r²SCAN gives monoclinic Sr3Ga2O6 [P2_1, #4] a calculated direct band gap of 3.68 eV. r²SCAN predicts that orthorhombic TiCuIn [Cmcm, #63] (remark: the magnetic order is undecided) has a net magnetization of 0.00 Bohr magnetons per atom. HSE06 with spin-orbit coupling gives monoclinic ZnInGeAs3 [Cm, #8] a HSE06 spin splitting at the conduction band minimum of 0.000 meV, a linear spin-splitting coefficient at the conduction band minimum (HSE06) of 0.22 eV Å, a HSE06 Rashba fraction of the CBM spin texture of 84 %, a fraction of the CBM spin texture along a single axis (HSE06) of 86 %, an overall uniaxial spin fraction at the conduction band minimum in HSE06 of 86 % and a ΔE_valley (VBM, HSE06) of 0.000 meV. r²SCAN predicts that Ce2NiRu [P21/c] has a shear modulus G of 12 GPa and a tensile modulus of 34 GPa. r²SCAN predicts that tetragonal TmCoSi [P4/nmm, #129] has a shear modulus G of 70 GPa and a tensile modulus of 171 GPa. r²SCAN predicts that tetragonal Ca2Ni4Ge3P [P4mm, #99] has a theoretical density of 5.93 g/cc, an E_hull (compound itself excluded from the hull) of 1 meV/atom, a cohesive energy (E_coh) of 4.43 eV/atom and a DOS(EF) of 0.57 per eV per atom. r²SCAN+rVV10 gives tetragonal BaGa2I6 [P4_2/m, #84] a shear modulus G of 3 GPa and a tensile modulus of 8 GPa. HSE06 predicts that spinel ZnGa2O4 [Fd-3m] has a calculated direct band gap of 4.67 eV and a calculated Eg (with SOC) of 4.46 eV.